Simulation summary

Q: What does r²SCAN+U and HSE06 give for triclinic V2AlScO6 (P1, no. 1)?
A: The high-frequency dielectric constant ε∞ is 4.50, the ε_ionic is 10.3, the refractive index is 2.12, the double refraction is 0.068, the R (below Eg) is 0.129 and the αel is 13.0 Å³ per formula unit.

Q: What does r2SCAN meta-GGA give for LaFeAsO (P4/nmm) (at 300 K)?
A: The median speed of heat-carrying phonons along the lowest-κ direction is 1.9 km s⁻¹ and the median relaxation time of heat-carrying phonons along the lowest-κ direction is 41 ps.